Simulation summary

Cu at the symmetric Σ11 (113)[1-10] tilt GB in face-centered cubic Rh (1.19 solutes per nm² of boundary) was studied in DFT (r2SCAN) (remark: this method missed its lab check), where its min. E_seg, E(most stable segregation site) − E(most stable site in bulk Rh) equals -0.13 eV.